Crystal	System	Functional	Remark	Shortest bond length Ir-Ir [Å]	Longest bond length Ir-Ir [Å]	Bond length Ir-Co (to the adsorbate) [Å]
Ir(111) with a quarter monolayer of O adsorbed at fcc hollows in a (2×2) pattern	surface Ir atom (bonded to 9 Ir, and to Co of the adsorbate; 1.2 Å below the adsorbate-free surface's top heavy atom) beside intact adsorbed CoCp(CO)2, coverage 0.98 per nm²	r²SCAN+rVV10	at best metastable, as a reacted form is lower; a bond of the surface opens	2.66	2.76	2.71